First-principles data

When the LiGe2Br5 (11-1) surface in Cm, no. 8 is calculated with r2SCAN+rVV10, the surface energy is 0.2 J/m2.
When the HgCa2Ge (110) surface in Fm-3m, no. 225 is calculated with DFT-r2SCAN, the surface energy is 0.7 J/m2.
We ran DFT-r2SCAN on the (210) surface of CuAl4BSe8 in F-43m (remark: perhaps lowered by a distortion) and found that its surface energy is 0.3 J/m2.
When the Zn2AuRb (01-18) surface in R3m, no. 160 is calculated with DFT-r2SCAN, the surface energy is 0.5 J/m2.
We ran DFT-r2SCAN on the Be2GeSiN4 (010) surface in Pmc2_1, no. 26 and found that its surface energy is 1.3 J/m2.
When the Be2LiBO4 (110) surface in Pmn2_1, no. 31 is calculated with DFT-r2SCAN, the surface energy is 1.2 J/m2.
We ran DFT-r2SCAN on the BiNi5La12 (100) surface in Immm, no. 71 (spin polarization neglected) and found that its surface energy is 0.7 J/m2.
We ran r2SCAN+rVV10 on the Bi3TlTe2I6 (11-1) surface in C2, no. 5 and found that its surface energy is 0.2 J/m2.